Calculated properties

Within GGA-PBEsol, HfTi3Si2C6 [No. 156] (+1.5% biaxial (0001) strain at constant perpendicular cell length) is found to have a lowest zone-center optical phonon frequency (negative if imaginary) of 41.94 cm-1.